At the rev-vdW-DF2 level, Nb in place of one Ni atom 0.7 Å below the Ni-terminated δ-Ni2Si(100) surface (axes b < a < c) (remark: a host atom moved far off its site) shows a z(Nb) − z(top atoms of clean surface) of -0.67 angstrom, an off-site relaxation distance of niobium of 0.57 angstrom, a Nb–Ni NN distance of 2.40 angstrom, a Nb–Si NN distance of 2.53 angstrom, an AIM atomic charge q_Nb of 1.00 e and a maximum host-atom displacement of 1.28 angstrom.